* Ca2KCs3F9 (#164): r2SCAN plasma energy 0.45 eV, rms band velocity at the Fermi level 0.36 ×10⁵ m/s, ρλ 101 ×10⁻¹⁶ Ω m², minimum plasma energy ħω_p 0.40 eV, largest principal plasma frequency 0.47 eV, resistivity–mean free path product along the best axis 96.3 ×10⁻¹⁶ Ω m²
* Sr3Ag2Al9 (Immm): r2SCAN plasma energy 3.10 eV, rms band velocity at the Fermi level 6.04 ×10⁵ m/s, ρλ 32.5 ×10⁻¹⁶ Ω m², minimum plasma energy ħω_p 2.57 eV, largest principal plasma frequency 3.79 eV, resistivity–mean free path product along the best axis 22.1 ×10⁻¹⁶ Ω m²
* RuCoSe2 (#115): r2SCAN+rVV10 plasma energy 3.36 eV, rms band velocity at the Fermi level 4.78 ×10⁵ m/s, ρλ 21.2 ×10⁻¹⁶ Ω m², minimum plasma energy ħω_p 1.23 eV, largest principal plasma frequency 4.02 eV, resistivity–mean free path product along the best axis 14.8 ×10⁻¹⁶ Ω m²
* Ga2Pd7Zr (#139): r2SCAN plasma energy 3.36 eV, rms band velocity at the Fermi level 4.41 ×10⁵ m/s, ρλ 23.3 ×10⁻¹⁶ Ω m², minimum plasma energy ħω_p 2.31 eV, largest principal plasma frequency 3.78 eV, resistivity–mean free path product along the best axis 18.5 ×10⁻¹⁶ Ω m²
* Ni2Mn (#62): r2SCAN plasma energy 4.65 eV, rms band velocity at the Fermi level 4.02 ×10⁵ m/s, ρλ 13.2 ×10⁻¹⁶ Ω m², minimum plasma energy ħω_p 4.30 eV, largest principal plasma frequency 4.88 eV, resistivity–mean free path product along the best axis 12.4 ×10⁻¹⁶ Ω m²
* Fe13Co2 (C2/m): r2SCAN plasma energy 5.79 eV, rms band velocity at the Fermi level 4.56 ×10⁵ m/s, ρλ 9.53 ×10⁻¹⁶ Ω m², minimum plasma energy ħω_p 5.61 eV, largest principal plasma frequency 5.98 eV, resistivity–mean free path product along the best axis 8.88 ×10⁻¹⁶ Ω m²
* Zn9Cu2Sc (#191): r2SCAN plasma energy 5.57 eV, rms band velocity at the Fermi level 8.71 ×10⁵ m/s, ρλ 14.9 ×10⁻¹⁶ Ω m², minimum plasma energy ħω_p 5.10 eV, largest principal plasma frequency 6.41 eV, resistivity–mean free path product along the best axis 12.3 ×10⁻¹⁶ Ω m²
* SnMoNb6 (#200): r2SCAN plasma energy 3.04 eV, rms band velocity at the Fermi level 3.21 ×10⁵ m/s, ρλ 18.2 ×10⁻¹⁶ Ω m²
* CrMnMg6O8 (#123): r2SCAN+U plasma energy 1.74 eV, rms band velocity at the Fermi level 4.89 ×10⁵ m/s, ρλ 81.9 ×10⁻¹⁶ Ω m², minimum plasma energy ħω_p 0.58 eV, largest principal plasma frequency 2.09 eV, resistivity–mean free path product along the best axis 56.6 ×10⁻¹⁶ Ω m²
* Sn2InPd8 (#12): r2SCAN plasma energy 5.43 eV, rms band velocity at the Fermi level 6.60 ×10⁵ m/s, ρλ 11.7 ×10⁻¹⁶ Ω m², minimum plasma energy ħω_p 5.31 eV, largest principal plasma frequency 5.63 eV, resistivity–mean free path product along the best axis 11.1 ×10⁻¹⁶ Ω m²
* Pd3MnTi8 (#123): r2SCAN plasma energy 3.67 eV, rms band velocity at the Fermi level 3.18 ×10⁵ m/s, ρλ 12.1 ×10⁻¹⁶ Ω m², minimum plasma energy ħω_p 1.48 eV, largest principal plasma frequency 4.37 eV, resistivity–mean free path product along the best axis 8.56 ×10⁻¹⁶ Ω m²
* TiYGe3 (#194): r2SCAN plasma energy 3.05 eV, rms band velocity at the Fermi level 5.20 ×10⁵ m/s, ρλ 30.2 ×10⁻¹⁶ Ω m², minimum plasma energy ħω_p 2.99 eV, largest principal plasma frequency 3.15 eV, resistivity–mean free path product along the best axis 27.0 ×10⁻¹⁶ Ω m²
* La5Ir2Pt2 (Cmce): r2SCAN plasma energy 2.18 eV, rms band velocity at the Fermi level 3.06 ×10⁵ m/s, ρλ 34.2 ×10⁻¹⁶ Ω m², minimum plasma energy ħω_p 1.57 eV, largest principal plasma frequency 2.53 eV, resistivity–mean free path product along the best axis 27.3 ×10⁻¹⁶ Ω m²
* Ca2Pd4SnSb3 (P-4m2): r2SCAN plasma energy 4.77 eV, rms band velocity at the Fermi level 6.48 ×10⁵ m/s, ρλ 14.5 ×10⁻¹⁶ Ω m², minimum plasma energy ħω_p 4.42 eV, largest principal plasma frequency 4.94 eV, resistivity–mean free path product along the best axis 13.4 ×10⁻¹⁶ Ω m²
* BiHg2Rb2 (#71): r2SCAN+rVV10 plasma energy 3.75 eV, rms band velocity at the Fermi level 7.98 ×10⁵ m/s, ρλ 31.6 ×10⁻¹⁶ Ω m², minimum plasma energy ħω_p 0.42 eV, largest principal plasma frequency 4.73 eV, resistivity–mean free path product along the best axis 21.1 ×10⁻¹⁶ Ω m²
* Ga2AuBaSi (#44): r2SCAN plasma energy 4.49 eV, rms band velocity at the Fermi level 7.07 ×10⁵ m/s, ρλ 18.2 ×10⁻¹⁶ Ω m², minimum plasma energy ħω_p 3.48 eV, largest principal plasma frequency 4.95 eV, resistivity–mean free path product along the best axis 15.1 ×10⁻¹⁶ Ω m²
* ZnAuCuPd (#216): r2SCAN plasma energy 8.17 eV, rms band velocity at the Fermi level 10.7 ×10⁵ m/s, ρλ 7.93 ×10⁻¹⁶ Ω m²
* Zn3RhCa2 (#194): r2SCAN plasma energy 4.15 eV, rms band velocity at the Fermi level 4.76 ×10⁵ m/s, ρλ 14.6 ×10⁻¹⁶ Ω m², minimum plasma energy ħω_p 3.76 eV, largest principal plasma frequency 4.32 eV, resistivity–mean free path product along the best axis 13.7 ×10⁻¹⁶ Ω m²
* GaBaF6 (#166): r2SCAN plasma energy 0.84 eV, rms band velocity at the Fermi level 0.85 ×10⁵ m/s, ρλ 75.3 ×10⁻¹⁶ Ω m², minimum plasma energy ħω_p 0.34 eV, largest principal plasma frequency 1.00 eV, resistivity–mean free path product along the best axis 54.5 ×10⁻¹⁶ Ω m²
* ThCeNa2Te4 (#10): r2SCAN+rVV10 plasma energy 1.86 eV, rms band velocity at the Fermi level 2.49 ×10⁵ m/s, ρλ 39.8 ×10⁻¹⁶ Ω m², minimum plasma energy ħω_p 1.63 eV, largest principal plasma frequency 2.12 eV, resistivity–mean free path product along the best axis 31.5 ×10⁻¹⁶ Ω m²
* Te (tellurium) (#58): r2SCAN+rVV10 plasma energy 6.67 eV, rms band velocity at the Fermi level 10.9 ×10⁵ m/s, ρλ 13.7 ×10⁻¹⁶ Ω m², minimum plasma energy ħω_p 1.71 eV, largest principal plasma frequency 10.43 eV, resistivity–mean free path product along the best axis 6.68 ×10⁻¹⁶ Ω m²
* Ti3Cu2Zn3 (Immm): r2SCAN plasma energy 2.75 eV, rms band velocity at the Fermi level 2.67 ×10⁵ m/s, ρλ 19.0 ×10⁻¹⁶ Ω m², minimum plasma energy ħω_p 1.99 eV, largest principal plasma frequency 3.78 eV, resistivity–mean free path product along the best axis 10.5 ×10⁻¹⁶ Ω m²
* CaLa4Mg2 (R-3m): r2SCAN plasma energy 2.73 eV, rms band velocity at the Fermi level 2.99 ×10⁵ m/s, ρλ 20.7 ×10⁻¹⁶ Ω m², minimum plasma energy ħω_p 2.63 eV, largest principal plasma frequency 2.92 eV, resistivity–mean free path product along the best axis 18.7 ×10⁻¹⁶ Ω m²
* NiSiSb (P21/c): r2SCAN plasma energy 1.77 eV, rms band velocity at the Fermi level 4.27 ×10⁵ m/s, ρλ 72.2 ×10⁻¹⁶ Ω m², minimum plasma energy ħω_p 1.60 eV, largest principal plasma frequency 1.89 eV, resistivity–mean free path product along the best axis 67.0 ×10⁻¹⁶ Ω m²